DFT results

Q: What does PBEsol (partly with r2SCAN force constants) + T-matrix and Boltzmann transport give for Y_C in 4H-carborundum (4H polytype, quasi-cubic (k) C site, charge +3, Y relaxed off the site, like an interstitial beside a vacancy, no free-carrier scattering, averaged over directions) (remark: the same calculation in r2SCAN missed its lab check on dopants that give free carriers; the defect's scattering is probably a little low; rough, as it's largely extrapolated to long waves; from a small supercell, whose images affect the defect strongly; sensitive to a small gap between the defect's levels)?
A: The 300 K lattice thermal conductivity at a defect density of 1E21 cm-3 is 40.7 W/(m·K).

Task: estimate the rev-vdW-DF2 with HSE06 band edges result for B_i in zinc blende aluminium arsenide (F-43m) (with the pure elements as reservoirs) (remark: a lower state may be missing; not checked against measurements).
Answer: defect formation energy at mid-gap 4.20 eV and thermodynamically stable charge state at E_F = E_VBM + E_g/2 1 e

Q: What does r2SCAN + one-dimensional multiphonon theory with HSE06 coupling give for V_Zn in wurtzite zinc(II) oxide (net spin 2 μB at charge 0 and 1 μB at charge -1) (remark: near or past the s-wave limit, so it only shows fast capture; such values missed their lab check badly, and real capture can be far faster)?
A: The hole trapping cross-section at 300 K, direct multiphonon mechanism, trap charge -1 before capture is 8.6e-14 cm².

Q: What does r2SCAN+rVV10 give for the reaction HCl(g) → Cl(surface) + 1/2 H2(g) on Cl/Pt(110) with 18.4 Cl atoms nm⁻² adsorbed on the originally clean surface (0.87 nm² cell) (remark: this method missed its lab check; a rebuilt layer, which a real surface needn't reach; its electronic state is in doubt; r2SCAN+rVV10's magnetism here may be an artefact)?
A: The coverage-averaged reaction energy, 0 → this coverage is -0.31 eV.

Task: estimate the DFT (r2SCAN) result for an O atom (bonded to 3 In; 3.72 Å from the defect) at interstitial H (charge +1; as a hydroxyl; nearest metals Ga at 2.4 Å, In at 2.7 Å, In at 2.7 Å, Ga at 2.9 Å and Ga at 3.1 Å) in amorphous In-Ga-Zn oxide (In:Ga:Zn = 4:1:1) (remark: such values missed their lab check; a learned potential made the glass; the sign means little, as η is near 1).
Answer: C_Q(¹⁷O) -4.91 MHz and EFG asymmetry parameter η 0.96

Q: What does r2SCAN+rVV10//rev-vdW-DF2 give for the dissociation of adsorbed cyclo[C(CH2CH3)(O)CHCHCHCH] into adsorbed EtCp and adsorbed O on the Co(0001) surface (remark: the same calculation in rev-vdW-DF2 missed its lab check)?
A: The reaction barrier measured from the adsorbed reactant is 0.81 eV.

Q: What does PBE0-D3(BJ)//ωB97X-D3(BJ) give for the gas-phase dissociative ionization e⁻ + PhOMe → C7H7O⁺ (SMILES [CH2]Oc1ccccc1) + H + 2 e⁻ (parent molecule: anisole)?
A: The thermochemical onset at 0 K is 10.95 eV.

Task: estimate the RPBE//rev-vdW-DF2 result for AlCl2F* -> AlCl2* + F* on γ-TiAl(110) with Al termination.
Answer: reaction barrier measured from the adsorbed reactant 0.55 eV and saddle-point energy with respect to the gaseous reactant -0.85 eV

Q: What does ωB97M-V//r2SCAN+rVV10 give for the reaction OH* + Hhfac → hfac* + H2O (Hhfac = hexafluoroacetylacetone (enol)) on methyl-functionalized amorphous SiO2 (model of SiOCH) with 2.8 Si-CH3/nm² and 1.4 OH/nm² (1.45 nm² cell) (remark: not checked against measurements; one patch of a glass that a learned potential made; the slab may have a lower form)?
A: The energy of the adsorbed products relative to the separated reactants is -0.22 eV, the reaction energy from the separated reactants to the separated products is 0.01 eV and the desorption energy E_des of the gas-phase product is 0.23 eV.

Q: What does ωB97M-V//r2SCAN+rVV10 give for HfCl4 bound to hydroxylated α-Al2O3(0001), areal density of bridging OH 15.3/nm² (coverage 0.73 per nm², intact) (remark: not checked against measurements)?
A: The adsorption energy (negative if bound) is -2.86 eV.

Task: estimate the DFT (r2SCAN) result for Y on Zr's site in ZrO2 (Pca21).
Answer: Bader charge of the Y atom in charge state +1 2.23 e and Bader charge of the Y atom in charge state -1 2.25 e

Task: estimate the r2SCAN+rVV10 result for the reaction Si-CH3 + NH3 → Si-NH2 + CH4 of one molecule with one Si-CH3 bond in low-k organosilicate glass (SiCOH) with a 1:3 CH3:Si ratio (Si30C10O55H30 supercell) (at one 1.83 Å bond picked for a low transition state, with the attacked Si bonded to 3 O and 1 C, and the leaving C to 3 H and 1 Si at angles of 110°, 111° and 112° to the bond, with the molecule beside it, before it reacts) (remark: the glass is a bond-switching model).
Answer: net atomic charge on the attacked Si (Bader) 3.15 e, net Bader charge on the departing C -0.66 e, Bader charge of the nitrogen from the molecule -1.30 e and Bader charge on the transferred H atom 0.44 e

Q: What does optB88-vdW//rev-vdW-DF2 give for the reaction RhCp(CO)2* → RhCp(CO)* + CO* on Al/Rh-terminated RhAl(110) (remark: the same calculation in rev-vdW-DF2 missed its lab check)?
A: The reaction barrier measured from the adsorbed reactant is 0.23 eV and the saddle-point energy with respect to the gaseous reactant is -2.35 eV.

Q: What does HSE06 on r2SCAN geometries give for a Ga atom (neighbours O at 1.86, 1.87, 1.99 and 2.02 Å; H at 1.65 Å; nearest metal Zn at 2.93 Å; 1.65 Å from the defect) at an O vacancy holding one H (charge -1; as H on metal; the missing O was bonded to 3 In and 1 Ga; nearest metals Ga at 2.0 Å, Ga at 2.2 Å, In at 2.3 Å, In at 2.3 Å and In at 2.9 Å) in amorphous InGaZnO4 (remark: such values missed their lab check; a learned potential made the glass; metals trap two of the electrons, and in HSE06 such forms are almost never as stable as charge +1; includes a lasting rearrangement of the glass)?
A: The ⁷¹Ga quadrupole coupling constant (C_Q) is -24.8 MHz and the EFG asymmetry parameter η is 0.66.

Q: What does hybrid DFT (HSE06) give for hexagonal wurtzite GaN having Zn on 6.25% of its cation sites and compensating vacancies on 2.08% of its N sites (stress-free, one quasi-random Ga45Zn3N47 cell) (remark: this method missed its lab check)?
A: The theoretical band-gap energy (counting any defect levels) is 2.07 eV.

Task: estimate the RPBE on rescaled r2SCAN geometries result for a free-standing (100) slab, 0.71 nm thick, of cobalt disilicide (Fm-3m) (5 atomic layers, both faces Si-terminated, with 7.1 N atoms/nm² adsorbed in an ordered layer on the top face, 300 K, current along [011]) (remark: not checked against measurements).
Answer: ballistic conductance per unit width 5.23 G₀/nm, Sharvin conductance per unit area 0.565 ×10¹⁵ S/m², Sharvin conductance per unit area relative to the bulk value 0.721, ratio of electrical conductivity to that of the bulk for a common constant relaxation time 0.533 and ballistic conductance normalised by that of the bare film for the same transport direction 0.847

Task: estimate the RPBE//rev-vdW-DF2 result for NH2 adsorbed on Ru(10-15) already carrying 5.9 C2H5 adsorbates per square nanometre (1.35 nm² cell) (remark: the same calculation in rev-vdW-DF2 missed its lab check on clean surfaces; the layer has a lower arrangement that the search missed; the search may have missed a lower arrangement of the layer).
Answer: energy of formation from NH3(g) and H2(g) 0.15 eV and change in adsorption energy relative to the clean surface (positive = weaker binding) 0.98 eV

Q: What does DFT (r2SCAN) give for polar orthorhombic (Pca21) HfO2 with Al on 12.5% of the cation sites, Ge on 6.25% of the cation sites and compensating vacancies on 3.12% of the O sites (stress-free, one quasi-random Hf26Al4Ge2O62 cell) (remark: the polar phase is strongly distorted)?
A: The mean static dielectric constant at fixed strain is 23.3, the ε_aa(0) at fixed strain, a being the long axis is 20.1, the static relative permittivity ε_r along the b axis at constant strain is 25.1 and the ε_33^S (static, polar axis c) is 24.7.

Q: What does r2SCAN+rVV10 give for silicon-doped ZrO2, monoclinic P21/c polymorph, 6.25% cation-site doping (clamped to the polar phase's (001) plane at 0% biaxial strain, in its own lowest orientation, one quasi-random Zr30Si2O64 cell)?
A: The calculated density is 5.609 g cm⁻³ and the effective polar phonon wavenumber is 349 cm-1.

Task: estimate the HSE06-D3//r2SCAN+rVV10 result for B2H6 on CH3-terminated Si(111), all top-layer Si dangling bonds capped by CH3 (coverage 0.87 per nm², intact) (remark: not checked against measurements).
Answer: adsorption energy (negative if bound) -0.20 eV

Q: What does DFT (r2SCAN) give for wurtzite-type ZnO with magnesium on 25% of the cation sites, filling adjoining basal planes sequentially (stress-free, Zn36Mg12O48 cell, uniform polarization reversal through the layered hexagonal structure) (remark: not checked against measurements)?
A: The ferroelectric switching energy barrier is 73.3 meV per formula unit and the relative energy of the reversed state (initial state = 0, dopants not redistributed) is 0.0 meV per formula unit.

Task: estimate the HSE06-D3//r2SCAN+rVV10 result for Ta(NMe2)5 adsorbed on bare bixbyite Y2O3(111) (coverage 0.52 per nm², intact) (remark: not checked against measurements).
Answer: adsorption energy (negative if bound) -2.66 eV

Task: estimate the rev-vdW-DF2 result for conversion of adsorbed cyclic CCCHCHCH into adsorbed CCHCHCHC on Al3Ti(110) with Al termination.
Answer: length of the breaking C-C bond at the TS 2.10 Å, magnitude of the imaginary vibrational wavenumber at the saddle point, slab kept rigid 337 cm-1, transition-state net Bader charge of the adsorbate -2.71 e and ΔE_ZPE‡ for the forward reaction -0.04 eV

Q: What does r2SCAN+rVV10 give for polar Pca2₁ HfO2 with cation-site fractions of 6.25% La and 6.25% Nb ((001) film at 0% biaxial strain, one quasi-random Hf28La2Nb2O64 cell)?
A: The ECN of O is 3.3 and the average first-shell bond length of O is 2.131 Å.

Q: What does harmonic transition-state theory on rev-vdW-DF2 give for the reaction PO* → O* + P* on Co/Si-terminated CoSi(100) (remark: this method missed its lab check on barriers)?
A: The log10(k_f/s⁻¹) at 200 °C is 10.5, the log10(k_f/s⁻¹) at 300 °C is 10.9, the log10(k_f/s⁻¹) at 400 °C is 11.2 and the log10 of the backward rate constant in site⁻¹ s⁻¹ at 300 °C and unit coverages is 8.9.

Q: What does ωB97M-V//r2SCAN+rVV10 give for SiHMe3 adsorbed on amorphous Si3N4 with 4.3 NH2 and 4.3 NH per nm² (coverage 0.86 per nm², intact) (remark: not checked against measurements; one small patch, and a learned potential made the glass; the surface is metastable, as it has a lower form; at best metastable, as a reacted form is lower in r2SCAN+rVV10)?
A: The adsorption energy (negative if bound) is -0.51 eV.

Q: What does B3LYP-D4/C-PCM with no outer waters give for aqueous [Ge(C2H3O2)(OH)3(H2O)] (trigonal bipyramidal, singlet, ligand bound by 1 carboxyl O; ligand, in any protonation state: acetate)?
A: The O–H bond length for the most positively charged H is 0.973 Å, the vibrational zero-point energy is 310.0 kJ/mol and the coordination number of Ge is 5.

Q: What does DFT (r2SCAN) give for C on O's site next to S on O's site in monoclinic HfO2 (P21/c) (charge +4, at a 3-fold site of O, C1 symmetry, local vibrational mode: the 2nd highest of 3, mainly a stretch of O-C)?
A: The kinetic energy distribution (KED) fraction for the C atom in the defect is 0.68, the modal KE fraction (O neighbour, 1.34 Å from defect C) is 0.27 and the modal KE fraction (O neighbour, 1.30 Å from defect C) is 0.03.

Task: estimate the HSE06 on r2SCAN geometries result for an O atom (bonded to 3 Ga; 2.26 Å from the defect) at an O vacancy (charge +2; the missing O was bonded to 4 Ga; nearest metals Ga at 1.9 Å, Ga at 2.1 Å, Ga at 2.4 Å, Ga at 2.6 Å and Ga at 3.1 Å) in Ga2O3 in the amorphous phase (remark: such values missed their lab check; a learned potential made the glass).
Answer: C_Q(¹⁷O) 2.86 MHz

Task: estimate the DFT (r2SCAN) result for fluorine trapped by the palladium vacancy in dipalladium silicide (P-62m) (the lowest of the inequivalent Pd sites, F next to 1 Si).
Answer: Bader charge on F -0.89 e and F Bader volume 11.3 Å³

Q: What does ωB97M-V/SMD//B3LYP-D4 with no outer waters give for the reaction [SiF5(H2O)]⁻ + F⁻ ⇌ [SiF6]²⁻ + H2O in aqueous solution (remark: this method missed its lab check; the method's mean absolute error on like measurements is 8.1 log units)?
A: The log10 of the complex formation constant at 25 °C is 15.5 and the standard molar Gibbs energy of reaction at 25 °C is -88.4 kJ/mol.

Task: estimate the r2SCAN-D4//ωB97X-D3(BJ) result for the gas-phase dissociative ionization e⁻ + InFBr2 → InBr2⁺ + F + 2 e⁻ (remark: not checked against measurements).
Answer: thermochemical onset at 0 K 12.33 eV